crystal  symmetry  case  theory  remark  result  measured
Ge on W's site in free-standing monolayer 2H-WSe2  -  -  rev-vdW-DF2  such values missed their lab check  double acceptor level (1-/2-) above E_v 1.66 eV; double acceptor level (1-/2-) below E_c -0.06 eV; ε(-1/-2) vs. vacuum -3.65 eV  -
monoclinic zirconium(IV) oxide  -  substitutional Fe impurity at the Zr site, lowest-energy structure taken separately for each charge  HSE06 hybrid DFT  not checked against measurements  double acceptor level (1-/2-) above E_v 3.47 eV; d(E_T − E_V)/dp, -1/-2 level 26 meV/GPa; linear pressure coefficient of E_CBM − ε(-1/-2) -30 meV/GPa  -
diamond cubic elemental silicon  -  Hf interstitial, lowest-energy structure taken separately for each charge  DD-r2SCAN  the spin is unsure  donor level (1+/0) above E_v 0.82 eV; d(E_T − E_V)/dp, +1/0 level -17 meV/GPa; linear pressure coefficient of E_CBM − ε(+1/0) 0 meV/GPa  Si (Fd-3m): defect level below the conduction band 0.4 eV (single crystal, for Hf, donor, interstitial, DLTS)
4H-carborundum  -  substitutional Cu impurity at the Si site, Si_h site, net magnetic moment 3 μB when the charge is 0 and 2 μB when it is -1  HISS  this method missed its lab check  acceptor level (0/1-) above E_v 1.52 eV; acceptor level (0/1-) below E_c 2.16 eV  -
sinoite (disilicon dinitride oxide)  -  substitutional Ga impurity at the Si site  r2SCAN with HSE06 band edges + a polaron self-interaction correction  the host's gap may be too narrow; this method missed its lab check  acceptor level (0/1-) above E_v 1.42 eV; acceptor level (0/1-) below E_c 5.19 eV  -
silicon carbodiimide nitride  Aea2  substitutional Al impurity at the C site  r2SCAN with HSE06 band edges  an unsure finite-size correction; the host's gap may be too narrow; this method missed its lab check  transition level (3+/1+) above E_v 0.96 eV; transition level (3+/1+) below E_c 4.81 eV  -
monoclinic hafnium(IV) oxide  P2_1/c  O vacancy defect, lowest-energy structure taken separately for each charge  r2SCAN meta-GGA  its two charges lie on unlike sites or axes; not checked against measurements  donor level (1+/0) above E_v 3.29 eV; d(E_T − E_V)/dp, +1/0 level 2 meV/GPa; linear pressure coefficient of E_CBM − ε(+1/0) 3 meV/GPa  -
rhombohedral dibismuth tritelluride  -  H interstitial  DD-RSH-CAM  a lower state may be missing; spin-orbit coupling matters here, and is left out; this method missed its lab check  transition level (1+/1-) above E_v 0.54 eV; transition level (1+/1-) below E_c 0.16 eV  -